| formula | space group | case | method | result |
|---|---|---|---|---|
| AgCd₂InS₄ | No. 121 | Ag-site Sr, under the most favorable growth conditions for the defect | r2SCAN+rVV10 with HSE06 band edges | formation energy (EF = Eg/2) 1.05 eV |
| Al₄SnSe₇ | No. 7 | - | r2SCAN+rVV10 with HSE06 band edges | p-type limit of EF − EV 0.60 eV; n-type doping limit (E_CBM − EF) 0.84 eV |
| (100) L10 MnPd surface | No. 123 | a half-occupied layer of Mn termination above Pd | r2SCAN | E_vac − EF 3.66 eV |
| (100) Cr₅Se₈ surface | No. 12 | Se termination above Cr | r2SCAN | mean surface energy γ 0.56 J m-2; mean tensile surface stress τ (in-plane average) 0.3 N/m |